Simulation summary

## CsCl-type CoAl, (110) surface plane, 12.0-Å-thick slab
PET-OMat-S (machine-learned potential) results
surface energy: 2.08 J/m2

## tetragonal Hf2Ag (space group I4/mmm), (001) surface plane, 11.8-Å-thick slab
PBE results
remark: doubtful: it includes the strain energy of another functional's geometry
surface energy: 2.77 J/m2

## GaVS4 (space group Cmcm), (110) surface, 5.6 Å film
PBE results
remark: doubtful: it includes the strain energy of another functional's geometry
surface energy: 0.67 J/m2

## Mg2SSe (space group P3m1), (11-20) surface, 6.2 Å film
PBEsol results
remark: doubtful: it includes the strain energy of another functional's geometry
surface energy: 0.62 J/m2

## rock-salt NaBr, (001) surface plane, 6.0-Å-thick slab
PET-OMat-S (machine-learned potential) results
surface energy: 0.11 J/m2
expt.: surface energy 0.178 J/m² ((001) face, extrapolated to 0 K, cleavage or contact angle)

## trigonal Ru2Ir (space group P-3m1), (0001) surface plane, 13.2-Å-thick slab
optB88-vdW results
remark: doubtful: it includes the strain energy of another functional's geometry
surface energy: 3.04 J/m2

## tetragonal Cu3Se2 (space group P-421m), (100) surface plane, 9.4-Å-thick slab
PBEsol results
surface energy: 1.15 J/m2

## trigonal NiAl2 (space group P-3m1), (10-10) surface plane, 12.0-Å-thick slab
EAM (force field) results
surface energy: 1.30 J/m2

## WC-type MoN (space group P-6m2), (11-20) surface plane, 7.1-Å-thick slab
PBEsol results
surface energy: 2.30 J/m2

## orthorhombic Ti2N2O (space group Cmc21), (110) surface plane, 15.4-Å-thick slab
PBEsol results
surface energy: 1.21 J/m2

## rhombohedral AuAgAl (space group R3m), (11-20) surface plane, 4.4-Å-thick slab
MACE-MPA-0 (machine-learned potential) results
surface energy: 0.85 J/m2

## B27-TiB, (001) surface plane, 4.5-Å-thick slab
PBE results
remark: doubtful: it includes the strain energy of another functional's geometry
surface energy: 3.02 J/m2

## orthorhombic Ti2CN (space group Pmmn), (001) surface plane, 6.0-Å-thick slab
PBE results
remark: doubtful: it includes the strain energy of another functional's geometry
surface energy: 3.80 J/m2

## t-HfO2, (100) surface plane, 3.6-Å-thick slab
PBE results
remark: doubtful: it includes the strain energy of another functional's geometry
surface energy: 0.84 J/m2

## HfTi2NbN4 (space group C2/m), (010) surface, 7.6 Å film
PBEsol results
surface energy: 2.94 J/m2

## BiSi2TaO8 (space group I-4m2), (100) surface, 6.9 Å film
PBE results
surface energy: 0.46 J/m2